First-principles data

[transition-state theory on RPBE//r2SCAN+rVV10] otherwise unpassivated Si(001)-(2×1) with Ge in the topmost layer, reaction SiCl2* → SiCl* + Cl* (decomposition of an adsorbed fragment; the group's Cl moves to a surface Ge atom that is two bonds from its site) bridging the two atoms of one dimer (Ge and Ge), 2.36 nm² cell (remark: r2SCAN+rVV10 missed its lab check on barriers): decadic logarithm of the kinetic constant for passing over the barrier, k in s⁻¹, at 400 °C = 6.8, decadic logarithm of the kinetic constant for passing over the barrier, k in s⁻¹, at 600 °C = 8.1, decadic logarithm of the kinetic constant for passing over the barrier, k in s⁻¹, at 800 °C = 8.9, decadic logarithm of the kinetic constant for passing over the barrier, k in s⁻¹, at 1000 °C = 9.5
[transition-state theory on r2SCAN+rVV10] α-cristobalite SiO₂(101) with 4.9 Q3 silanols (single Si-OH) per nm², reaction O-Hf(MeCp)2(OMe)* + O3 → O-Hf(MeCp)(OMe)(MeCpO3)* (oxidant's insertion; following O-H* + Hf(MeCp)2Me(OMe) → O-Hf(MeCp)2(OMe)* + CH4; the grafted Hf is bonded to one O of the surface), 1.63 nm² cell (remark: not checked against measurements; one determinant describes ozone poorly): base-10 logarithm of the rate constant (s⁻¹) at 100 °C, with an intermediate as the initial state = 11.4, base-10 logarithm of the rate constant (s⁻¹) at 200 °C, with an intermediate as the initial state = 11.6, base-10 logarithm of the rate constant (s⁻¹) at 300 °C, with an intermediate as the initial state = 11.8, base-10 logarithm of the rate constant (s⁻¹) at 400 °C, with an intermediate as the initial state = 11.9
[transition-state theory on HSE06-D3(BJ)//r2SCAN+rVV10] clean strained-Si (001) surface (2×1, +1.5% in-plane strain), reaction Si2H6(g) → Si2H5* + H* (dissociative adsorption) at the two atoms of one dimer (bare Si and bare Si), 2.44 nm² cell (remark: r2SCAN+rVV10 missed its lab check on barriers): log₁₀ of the first-order rate constant for reaction from the adsorbed state, in s⁻¹, at 1000 °C = 10.9
[transition-state theory on ωB97M-V//r2SCAN+rVV10] 4H-SiC(0001), with one OH on each top Si atom, etch step (*C)3Si(OH) + HF(g) + HF(g) → (*C)3SiF + HF(g) + H2O(g) (HF replacing OH, with a second HF as the proton's relay), 0.98 nm² cell (remark: r2SCAN+rVV10 missed its lab check on barriers; on the hexagonally stacked one of this polytype's two terraces): log10 of the first-order rate constant in s⁻¹ for reaction of the adsorbed reactant at 25 °C = -22.3, log10 of the first-order rate constant in s⁻¹ for reaction of the adsorbed reactant at 250 °C = -7.9, log10 of the first-order rate constant in s⁻¹ for reaction of the adsorbed reactant at 600 °C = -0.3